DFT results

TASK gives an O vacancy near the SiO₂/Si(001) interface (model 3) (d_int = 5.6 Å (in a-SiO₂, from interface #1)) (remark: one site in one model; shallow levels aren't counted) a q for all EF within the Si band gap of 0.00 e.